First-principles data

HgSTe4Zn4 (#160)
functional: r2SCAN+D3(BJ)
cell volume per atom: 27.5 Å³/atom